Compound, Case, Functional, Remark, Result
gas-phase reaction Al(CH3CH(CH3)O)(CH3)2 + B(OH)(OSiH3)2 → Al(OB(OSiH3)2)(CH3CH(CH3)O)(CH3) + CH4, second reactant: a molecular model of boron's hydroxyl; surface modeled: silica, r2SCAN-D4//ωB97X-D3(BJ), "not checked against measurements; the new group bends back onto the metal, which a surface may not allow", reaction enthalpy at 298 K -174.9 kJ/mol
metathesis reaction ScCl3 + SiH(CH3)3 → ScHCl2 + SiCl(CH3)3 in the gas phase, -, r2SCAN-D4//ωB97X-D3(BJ), not checked against measurements, reaction enthalpy at 298 K 112.9 kJ/mol
gas-phase reaction WOF4 → WOF3 + F, -, r2SCAN+rVV10//PBE0-D3(BJ), -, reaction enthalpy at 298 K 556.4 kJ/mol
gas-phase reaction WOBr → WO + Br, -, r2SCAN-D4//PBE0-D3(BJ), not checked against measurements; spin-orbit coupling is treated only roughly; a ground state's spin is unsure, reaction enthalpy at 298 K 423.7 kJ/mol
gas-phase reaction Ni(iPr-dad)2 → Ni(iPr-dad) + iPr-dad, "iPr-dad: 1,4-diisopropyl-1,4-diazabutadiene", r2SCAN-D4//PBE0-D3(BJ), not checked against measurements; a ground state's spin is unsure, reaction enthalpy at 298 K 286.6 kJ/mol
gas-phase reaction BH2I → BH2 + I, -, rev-vdW-DF2//PBE0-D3(BJ), not checked against measurements, reaction enthalpy at 298 K 360.1 kJ/mol
the gas-phase oxygen transfer RhCp + N2O → RhOCp + N2, -, ωB97M-V//ωB97X-D3(BJ), this method missed its lab check on transition metals' reaction enthalpies, reaction enthalpy at 298 K -248.0 kJ/mol; Gibbs energy of reaction at 100 °C and 1 bar -248.6 kJ/mol; Gibbs energy of reaction at 200 °C and 1 bar -248.3 kJ/mol; Gibbs energy of reaction at 300 °C and 1 bar -248.0 kJ/mol; Gibbs energy of reaction at 400 °C and 1 bar -247.7 kJ/mol
gas-phase reaction Sn(hmds)2 + H2O → Sn(hmds)(OH) + SiMe3(NHSiMe3), hmds: bis(trimethylsilyl)amido, PBE0-D3(BJ), not checked against measurements, reaction enthalpy at 298 K -23.9 kJ/mol; reaction entropy at 298 K and 1 bar 76 J/(mol K)
gas-phase ligand exchange TiCpCl3 + BH3 → TiHCpCl2 + BH2Cl, -, PBE0-D3(BJ)//ωB97X-D3(BJ), not checked against measurements, reaction enthalpy at 298 K 50.7 kJ/mol
the gas-phase reaction AlH(N(CH3)2)2 → Al(N(CH3)2)2 + H, -, CCSD(T)//PBE0-D3(BJ), not checked against measurements, reaction enthalpy at 298 K 365.0 kJ/mol
the gas-phase reaction Zn(iBu)2 → ZnH(iBu) + Me2C=CH2, -, CCSD(T)//PBE0-D3(BJ), not checked against measurements, reaction enthalpy at 298 K 99.2 kJ/mol
gas-phase reaction CH3NHCN → CH3NCN + H, -, r2SCAN+rVV10//PBE0-D3(BJ), not checked against measurements, reaction enthalpy at 298 K 348.9 kJ/mol